DFT results

crystal & space group & system & method & remark & result \\
\hline
Y2In2SeS5 & P1 & - & PBEsol & - & mean electronic dielectric constant ε∞ 8.205; orientationally averaged refractive index in the long-wavelength limit 2.864 \\
Hg2Zn2Se3Te & Cm & (001) in-plane biaxial strain of +2.4%, no out-of-plane cell relaxation & PET-MAD-S 1.6 (machine-learned potential) & without LO-TO splitting & top zone-centre optical mode 194 cm⁻¹ \\
Y2ScPt6Pd3 & C2/m & biaxial ε∥ = -1.5%, (010) plane & SOGGA11 & - & average volume per atom 16.5 Å3/atom \\
Rh2PdZn3 & P4/mmm & biaxial ε∥ = +1%, (100) plane & PBEsol & - & average DOS within approximately ±0.2 eV of the Fermi level 0.429 states/eV per atom; strain energy per atom 1.688 meV per atom; mean biaxial stress (tension positive) 2.037 GPa \\
Rh3Cu2In & P4/mmm & - & HSE12s & - & average DOS within approximately ±0.2 eV of the Fermi level 0.508 states/eV per atom; near-EF spin polarization -18.61 %; max. atomic spin moment ms 1.020 Bohr magnetons \\
Ru3AgNi2 & P3m1 & - & PBEsol & - & aggregate shear-wave velocity VS 3.019 km/s; ΘD (elastic) 427.0 K \\
In3Ga2P4As & Imm2 & -1.5% biaxial strain in the (001) plane, other dimensions held & HSE06 & without LO-TO splitting & top zone-centre optical mode 369 cm⁻¹ \\
ZrS2 & C2/m & - & r2SCAN & - & mean Zr–neighbor distance (6 nearest neighbors) 2.564 Å \\
β-Ga2O3 & C2/m & +1.5% biaxial strain in the (010) plane & r2SCAN & - & maximum distance from O to its first-shell neighbors 2.081 Å; strain along the (010) plane normal -0.835 % \\
ScZnPO & P4/nmm & - & PBEsol & - & wavenumber of the lowest-lying optical phonon at the Brillouin zone centre (negative if imaginary) 34.86 cm⁻¹ \\
NbSiBi & P4/nmm & - & BLYP & - & average volume per atom 21.4 Å3/atom \\
Pd5InSb & P4/mmm & - & PET-OMat-S (machine-learned potential) & - & E_form -0.48 eV per atom \\
Y4ZnAl3 & P4/mmm & - & mBEEF & doubtful: it includes the strain energy of another functional's geometry & E_form -0.45 eV per atom \\
Na2SrPbCl6 & R3 & - & PBEsol & - & computed direct band gap 4.299 eV \\
BaSrCdMoO6 & F-43m & cell parameters taken from BaSrZnMoO6 & PBEsol & - & ε(0) 123.3 \\
Ag2Ga2S3Te & C2 & +1.5% biaxial strain in the (001) plane & HSE06 & - & computed Eg 1.81 eV \\